[MACE-MPA-0+D3(BJ) (machine-learned potential)] Cd4Zn4Se7Te in P3m1, #156: elastic constant C44 = 10.98 GPa, Poisson's ratio (Hill average) = 0.367, longitudinal speed of sound in a polycrystal = 3.614 km/s, transverse speed of sound in a polycrystal = 1.658 km/s, elastic Debye temperature = 186.8 K
[SevenNet-0 (machine-learned potential)] BaPdAuGa in R3m: elastic constant C44 = 15.71 GPa, Poisson's ratio (Hill average) = 0.357, longitudinal speed of sound in a polycrystal = 3.100 km/s, transverse speed of sound in a polycrystal = 1.460 km/s, elastic Debye temperature = 166.8 K
[r2SCAN] SrMnWO6 in P312, #149: elastic constant C44 = 42.59 GPa, largest spin moment on one atom = 2.831 μB, Poisson's ratio (Hill average) = 0.304, longitudinal speed of sound in a polycrystal = 5.495 km/s, transverse speed of sound in a polycrystal = 2.916 km/s, elastic Debye temperature = 408.8 K
[MACE-MPA-0 (machine-learned potential)] SrPtO3 in P6322: elastic constant C44 = 38.84 GPa, Poisson's ratio (Hill average) = 0.307, longitudinal speed of sound in a polycrystal = 4.381 km/s, transverse speed of sound in a polycrystal = 2.310 km/s, elastic Debye temperature = 306.6 K
[PET-OMat-S (machine-learned potential)] WPdNi6 in P4/mmm, #123: elastic constant C44 = 114.3 GPa, Poisson's ratio (Hill average) = 0.317, longitudinal speed of sound in a polycrystal = 5.325 km/s, transverse speed of sound in a polycrystal = 2.757 km/s, elastic Debye temperature = 402.0 K
[PET-OMat-S (machine-learned potential)] Ba5Al6 in P-6m2: elastic constant C44 = 9.74 GPa, Poisson's ratio (Hill average) = 0.275, longitudinal speed of sound in a polycrystal = 3.369 km/s, transverse speed of sound in a polycrystal = 1.878 km/s, elastic Debye temperature = 194.7 K
[PET-MAD-S 1.6+D3(BJ) (machine-learned potential)] carbon diselenide (CSe2) in P4_2/mnm, #136, pressurized to 1.5 GPa: elastic constant C44 = 5.98 GPa, Poisson's ratio (Hill average) = 0.357
[MACE-MPA-0 (machine-learned potential)] Mn4ZnGaC2 in P-6m2, #187: elastic constant C44 = 83.95 GPa, Poisson's ratio (Hill average) = 0.216, longitudinal speed of sound in a polycrystal = 5.709 km/s, transverse speed of sound in a polycrystal = 3.435 km/s, elastic Debye temperature = 508.8 K
[PBEsol] KHI2 in R-3m, #166: elastic constant C44 = 0.97 GPa
[SevenNet-l3i5 (machine-learned potential)] Cu5Pt3 in P4/mmm, #123: elastic constant C44 = 86.42 GPa, Poisson's ratio (Hill average) = 0.350, longitudinal speed of sound in a polycrystal = 4.217 km/s, transverse speed of sound in a polycrystal = 2.023 km/s, elastic Debye temperature = 284.9 K
[PET-OMat-S+D3(BJ) (machine-learned potential)] Sb2S2Se in R-3m: elastic constant C44 = 19.44 GPa, Poisson's ratio (Hill average) = 0.301
[SevenNet-0 (machine-learned potential)] rhombohedral holmium oxyfluoride: elastic constant C44 = 68.03 GPa, Poisson's ratio (Hill average) = 0.298, longitudinal speed of sound in a polycrystal = 5.015 km/s, transverse speed of sound in a polycrystal = 2.690 km/s, elastic Debye temperature = 378.5 K